Calculated properties

With transition-state theory on rev-vdW-DF2//r2SCAN+rVV10, we obtain for the reaction O-H* + Hf(MeCp)2Me2 → O-Hf(MeCp)Me2* + MeCpH (Hf(MeCp)2Me2 = dimethylbis(methylcyclopentadienyl)hafnium) on amorphous Al2O3 with 7.2 OH/nm² (lateral cell area 2.22 nm², under 10 Pa of gas) (remark: this method missed its lab check on sticking probabilities; includes a surface proton's move; one patch of a glass that a learned potential made; the slab has a lower form; with estimated vibrations) a common logarithm of the forward reaction rate coefficient (per second, from the adsorbed state) at 250 °C of 2.9.
Calculations on the reaction [O]* + Hf(NMe2)4 → NMe2* + [O]Hf(NMe2)3 (Hf(NMe2)4 = tetrakis(dimethylamido)hafnium) at a full inhibitor layer of butanoic acid (bound by nPrCOOH → C4H7O* + O* + ½ H2; 4.0 per nm²) on bare W(110) slab (lateral cell area 1.48 nm², under 10 Pa of gas) with transition-state theory on optB88-vdW//r2SCAN+rVV10 (remark: not checked against measurements; an upper limit; from a constrained structure, not a true saddle; the true top may be higher; with estimated vibrations) yield a common logarithm of the forward reaction rate coefficient (per second, from the adsorbed state) at 250 °C of -10.8.